Simulation summary

crystal, space group, system, method, remark, result
[B(C6H5O7)(OH)]− in water, -, "tetrahedral, singlet, ligand bound by 1 alcohol O and 2 carboxyl O, protonated at carboxyl O; ligand, in any protonation state: citrate", B3LYP-D4/C-PCM with 12 explicit outer waters, -, average B–O_alc distance 1.461 Å; average distance from boron to the coordinated carboxyl oxygen 1.524 Å; mean boron–oxygen distance for coordinated OH⁻ 1.401 Å; number of H-bonds donated by the solute to the outer waters 1; number of solute–outer water hydrogen bonds with the solute as acceptor 6
F-43m InSb containing 2.3×10²⁰ cm⁻³ of Si_In defects (1.56% of In sites), -, "periodically arranged neutral impurities, cell dimensions from r2SCAN+rVV10 for the undoped crystal, no spin-orbit interaction", TASK on r2SCAN geometries, not checked against measurements, "Fermi-surface band velocity as a fraction of the undoped band's, corrected for folding by the dopant superlattice 0.99; unfolded spectral weight at the Fermi level 95 %; Si character of the band at the Fermi surface 2.8 %; projection of the pristine host band onto the atom the dopant replaces, at the Fermi surface 0.7 %"
slab of AlN(10-10) with one OH adsorbed at each top-layer Al site and one H at each top-layer N site, -, "etch step *Al + *NH + HF(g) + H2O(g) → *Al-F + *NH-H + H2O(g) (HF splitting its H-F bond over Al and NH, with H2O as the proton's relay), 0.93 nm² surface cell", rev-vdW-DF2//r2SCAN+rVV10, "not checked against measurements; other bonds change too; the surface is metastable, as it has a lower form", reaction energy from separated reactants to separated products -0.79 eV
rutile titanium dioxide, No. 136, "point defect Ir_Ti, 0 charge state, S = 1/2, approximate C2h symmetry", PBEsol on HSE06 geometries, -, sum of Ir atomic spin populations 0.53 electrons; sum of O atomic spin populations 0.43 electrons; sum of Ti atomic spin populations 0.04 electrons